Simulation summary

PBEsol (partly with r²SCAN force constants) + T-matrix and Boltzmann transport run on 4H-SiC (P63mc), Li on C's site, 4H polytype, quasi-cubic (k) C site, charge -1, Li relaxed off the site, like an interstitial beside a vacancy, no free-carrier scattering, 1e20 defects/cm³ (remark: the same calculation in r2SCAN missed its lab check on dopants that give free carriers; the defect's scattering is probably a little low; from a small supercell, whose images affect the defect strongly) finished: mean phonon-defect scattering rate at 2 THz (force-constant perturbation only) = 0.53 ns⁻¹, mean phonon-defect scattering rate at 3 THz (force-constant perturbation only) = 3.0 ns⁻¹, mean phonon-defect scattering rate at 4 THz (force-constant perturbation only) = 12 ns⁻¹, mean phonon-defect scattering rate at 6 THz (force-constant perturbation only) = 170 ns⁻¹, mean phonon-defect scattering rate at 8 THz (force-constant perturbation only) = 180 ns⁻¹, mean phonon-defect scattering rate at 12 THz (force-constant perturbation only) = 200 ns⁻¹